DFT results

Within HISS+SOC, trigonal Sb2SeY3 in #164 is found to have a mean density of states in a window of roughly ±0.2 eV centred on E_F of 0.263 states/eV per atom.
A (0001) film of La2Pt6Zn (about 12 Å thick (on the ordered crystal's own axes), with Ir for the outermost Pt) was studied in LDA, where its mean density of states in a window of roughly ±0.2 eV centred on E_F equals 1.012 states/eV per atom.
Within r²SCAN, tetragonal VW8(110) surface in #139 (film 19.9 angstroms in thickness) (remark: doubtful) is found to have a mean density of states in a window of roughly ±0.2 eV centred on E_F of 0.535 states/eV per atom.
Within GGA-PBEsol, a film, in (001) orientation, of AuCa4Pt (~11 Å thick, indexed on the ordered crystal's axes, outermost Ca replaced by Cd) is found to have a mean density of states in a window of roughly ±0.2 eV centred on E_F of 0.622 states/eV per atom.
Within r²SCAN+SOC, monoclinic IPtSr2 in #11 is found to have a mean density of states in a window of roughly ±0.2 eV centred on E_F of 0.426 states/eV per atom.
Within HSE12s, hexagonal MoN2V(11-20) surface in #187 (film 5.6 angstroms in thickness) is found to have a mean density of states in a window of roughly ±0.2 eV centred on E_F of 0.362 states/eV per atom.
A two-dimensional (2D) nanosheet of rhombohedral Sn2Te3 in #166 (3 ML) was studied in r²SCAN+rVV10 (remark: doubtful), where its mean density of states in a window of roughly ±0.2 eV centred on E_F equals 0.480 states/eV per atom.
Within r²SCAN, tetragonal SbScY(100) surface in #129 (film 10.7 angstroms in thickness) is found to have a mean density of states in a window of roughly ±0.2 eV centred on E_F of 1.084 states/eV per atom.
The (010) surface of HfSb2 in Pnnm (11.2 Å film) was studied in GGA-PBEsol (remark: doubtful), where its mean density of states in a window of roughly ±0.2 eV centred on E_F equals 0.483 states/eV per atom.
orthorhombic In2Sn5 in #71 was studied in r²SCAN, where its mean density of states in a window of roughly ±0.2 eV centred on E_F equals 0.451 states/eV per atom.
Within OFR2, tetragonal Rh2SnTi in #139 is found to have a mean density of states in a window of roughly ±0.2 eV centred on E_F of 0.549 states/eV per atom and an average band velocity magnitude at E_F of 2.423 10⁵ m/s.
Within r²SCAN+SOC, the (110) surface of YScInAl in F-43m (5.0 Å film) is found to have a mean density of states in a window of roughly ±0.2 eV centred on E_F of 0.929 states/eV per atom.